Q: What does PBE+D3(BJ) give for LuLiH2F2 (R3m, No. 160)?
A: The density is 5.322 g/cm³, the mean distance to the nearest neighbour is 2.155 Å, the lattice constant a is 3.691 Å, the lattice constant c is 17.60 Å and the mean distance from the Lu site to its 8 nearest neighbours is 2.170 Å.

Q: What does DFT-PBE give for the Tm-Fe-Al compound TmFe2Al (Pnma, No. 62)?
A: The volume is 17 Å³/atom.